Simulation summary

formula & system & method & computed band gap [eV] & experiment \\
\hline
WZ AlAs & ε_biax = +1.5% in the (0001) plane & GW (G0W0@PBE) & 2.24 & unstrained AlAs (zincblende, F-43m): band gap 2.13 eV (300 K) \\
B1 MgS & - & DFT (r2SCAN) & 3.45 & - \\